According to r²SCAN+rVV10, the etch step (*Ge)(*GeH)2Ge• + CF3I(g) → (*Ge)(*GeH)2GeI + CF3(g) (the dangling bond taking I from CF3I) on hydrogen-terminated germanium (110) with one Ge-H bond per top-layer atom (1.36 nm² surface cell) (remark: this method missed its lab check on barriers; no saddle was found; semilocal DFT tends to lower or remove radicals' barriers; the barrier from the intact adsorbed state is unknown) has an activation energy E<sub>a</sub> referenced to the path's starting point of 0.00 eV and an overall E<sub>a</sub> (max. rise from any state to a later one, incl. desorption) of 0.17 eV. According to rev-vdW-DF2//r²SCAN+rVV10, the reaction O-AlMeCl* + H → O-AlCl* + CH4 (ligand's removal by a hydrogen atom; following O-H* + AlMe2Cl → O-AlMeCl* + CH4; the grafted Al is bonded to one O and one OH of the surface) on α-cristobalite SiO2(101) with 4.9 single silanols per nm² (1.63 nm² cell) (remark: not checked against measurements) has an activation energy from the adsorbed state of 0.71 eV, an energy of the activated complex with the isolated reactants taken as zero of 0.64 eV, a transition-state energy relative to the adsorbed products of 1.84 eV and an overall E<sub>a</sub> (max. rise from any state to a later state, incl. desorption) of 0.71 eV. At the HSE06-D3(BJ)//r²SCAN+rVV10 with a CCSD(T) cluster correction level, the reaction Si-N-H* + BCl3 → Si-N-BCl2* + HCl (next cycle's ligand exchange; following N-H* + SiCl4 → N-SiCl3* + HCl and then N-SiCl3* + NH3 → N-SiCl2(NH2)* + HCl and then N-SiCl2(NH2)* + NH3 → N-SiCl(NH2)2* + HCl and then N-SiCl(NH2)2* + NH3 → N-Si(NH2)3* + HCl; the grafted Si is bonded to one NH of the surface) on β-phase Si<sub>3</sub>N<sub>4</sub>(0001) at coverages of 6.0 NH<sub>2</sub> nm⁻² and 6.0 NH nm⁻² (1.50 nm² supercell) (remark: r2SCAN+rVV10 missed its lab check on barriers) shows an activation energy from the adsorbed state of 1.12 eV, an energy of the activated complex with the isolated reactants taken as zero of -0.70 eV, a transition-state energy relative to the adsorbed products of 0.25 eV and an overall E<sub>a</sub> (max. rise from any state to a later state, incl. desorption) of 1.12 eV.